DFT results

PBE gives tetragonal Fe2BaO4 [I422] a magnetic moment per atom of 0.00 μB/atom.
r2SCAN predicts that Y4Fe3C3 [P-43n] has a magnetic moment per atom of 0.00 μB/atom.
r2SCAN gives triclinic WSrN3 [P1] a magnetic moment per atom of 0.00 μB/atom.
r²SCAN+U gives monoclinic Fe3O5 [C2/c] a magnetic moment per atom of 0.50 μB/atom.
r²SCAN+rVV10 gives cubic Tl2GeF6 [Fm-3m] a magnetic moment per atom of 0.00 μB/atom.
r²SCAN+U+rVV10 gives tetragonal PtCoI4 [P4_2/mcm] a magnetic moment per atom of 0.00 μB/atom.
PBE predicts that cubic IrLaTe [P2_13] has a magnetic moment per atom of 0.00 μB/atom.
r2SCAN gives tetragonal TiO2 [I-42d] a magnetic moment per atom of 0.00 μB/atom.
r2SCAN predicts that GeO2 [I213] has a magnetic moment per atom of 0.00 μB/atom.
r²SCAN0 gives monoclinic RbB2F7 [Cm] a magnetic moment per atom of 0.00 μB/atom.
r2SCAN gives hexagonal YLiB2C6 [P-6m2] a magnetic moment per atom of 0.00 μB/atom.
r2SCAN predicts that orthorhombic MnCoO4H [P2_12_12] has a magnetic moment per atom of 0.00 μB/atom.
r2SCAN predicts that cubic Rh3Co [Pm-3m] has a magnetic moment per atom of 0.94 μB/atom.
r2SCAN predicts that rhombohedral Be15Ni2Nb2 [R-3m] has a magnetic moment per atom of 0.00 μB/atom.
r2SCAN gives monoclinic U11N9 [C2/m] a magnetic moment per atom of 0.00 μB/atom.
r2SCAN gives cubic IrSr3Cl3 [Pm-3m] a magnetic moment per atom of 0.00 μB/atom.